At the r2SCAN meta-GGA level, Br at the O position (BrO) in monoclinic hafnium(IV) oxide (charge +3, on the O site with 3 Hf at 2.04 to 2.14 Å) shows a Bader charge of O (one atom 2.8 Å from the defect's centre) of -1.34 e, a Bader charge of O (mean over 2 atoms 2.9 Å from the defect's centre) of -1.33 e, a Bader charge of O (one atom 3.0 Å from the defect's centre) of -1.35 e, a Bader charge of O (one atom 3.2 Å from the defect's centre) of -1.35 e, a Bader charge of Hf (one atom 3.3 Å from the defect's centre) of 2.64 e and a Bader charge of O (mean over 2 atoms 3.4 Å from the defect's centre) of -1.29 e.
According to r²SCAN on r²SCAN+rVV10 geometries, an O atom (bonded to O and Si of the surface) of reacted atomic O (turned into HO2 (with OH from the slab, on Si)) on α-quartz SiO2(0001) with a geminal silanol density of 9.7 nm⁻² (coverage 0.70 per nm²) (remark: other products may be lower; less sure, as electrons probably drifted into a level that the hole pulls down) has a Bader charge of O (with the core hole, counting its charge) of -0.42 e and an adsorbate's gain of Bader electrons with the core hole (which overstates the charge transfer) of 0.61.
According to r²SCAN on r²SCAN+rVV10 geometries, an O atom (bonded to C, and to Al of the surface; one of 3 alike) of intact adsorbed W(CO)6 on bare alpha-Al2O3 (0001) (coverage 0.73 per nm²) (remark: less sure, as electrons probably drifted into a level that the hole pulls down) has a Bader charge of O (with the core hole, counting its charge) of -0.75 e and an adsorbate's gain of Bader electrons with the core hole (which overstates the charge transfer) of 0.16.
According to r2SCAN meta-GGA, a vacancy–Al defect pair (VO–AlGa) in InGaZnO4 (indium gallium zinc oxide) in P2/m, monoclinic (Ga and Zn ordered in rows, charge +2, on the O site with 1 Ga at 1.94 Å and 3 In at 2.21 to 2.23 Å, atom: O with 1 Al at 1.73 Å and 2 Zn at 1.99 Å, 1.7 Å from the defect) has a Bader charge of O (ground state) of -1.47 e and a change in the Bader charge of O (from the perfect crystal) of -0.17 e.